## Sc₂TiInO (P4/mmm, #123), W_Ti defect, 1 out of 6
PBEsol results
density of states within about 0.4 eV of the Fermi level: 0.743 states/eV per atom
spin polarisation near the Fermi level: -0.12 %
net spin moment of the cell: 0.973 μB
largest spin moment on one atom: 0.416 μB

## Au₈CuIn₂ (Immm, #71)
PBEsol results
energy of formation: -0.09 eV/atom

## Pd₅In (R32, #155), neutral V_Pd defect (next to 3 In and 9 Pd), 24-atom supercell, Pd-rich conditions
r2SCAN+SOC results
remark: doubtful: it includes the strain energy of another functional's geometry
defect formation energy: 0.97 eV

## TlInSe (C2/m, #12), (100) face, thickness t = 5.4 Å
r2SCAN results
ionization energy: 4.38 eV

## W₂V₂S₇Se (P3m1, #156)
MS-PBEl results
density of states within about 0.4 eV of the Fermi level: 0.147 states/eV per atom
spin polarisation near the Fermi level: -38.14 %
largest spin moment on one atom: 1.036 μB

## YLuGe2O7 (C2)
HSE06 results
remark: doubtful: it includes the strain energy of another functional's geometry
energy of mixing from Lu2Ge2O7 and Y2Ge2O7 in the C2/m structure: -0.535 meV/atom

## Ca₂PdZn₄Si₃ (P4̄m2, #115)
PBEsol results
density of states within about 0.4 eV of the Fermi level: 0.316 states/eV per atom

## Sn₃Ge₁₁Si₂ (P3m1, #156), C_Ge defect (site 8 of 11), 1 out of 33
r2SCAN results
lattice constant a: 4.072 Å
lattice constant c: 26.81 Å
mean distance from the doped site to its 4 nearest neighbours: 2.104 Å
change in volume per atom: -2.352 %

## ScZr2N3 (P-3m1)
SevenNet-0 (machine-learned potential) results
energy of formation: -1.82 eV/atom

## FePd₆Zn₅ (C2/m, #12), (100) face, thickness t = 19.6 Å
r2SCAN+rVV10 results
density of states within about 0.2 eV of the Fermi level: 0.383 states/eV per atom
spin polarisation near the Fermi level: -26.52 %
largest spin moment on one atom: 3.384 μB

## Zr₅TiC₆ (P1̄, #2), Cl_C defect (next to 6 Zr), 1 out of 18
BEEF-vdW results
density of states within about 0.4 eV of the Fermi level: 0.197 states/eV per atom

## HfFe₄Pd (F4̄3m, #216), neutral Hf_Fe defect, pure-element reservoirs, 24-atom supercell
r2SCAN+rVV10 results
remark: doubtful: it includes the strain energy of another functional's geometry
defect formation energy: 1.00 eV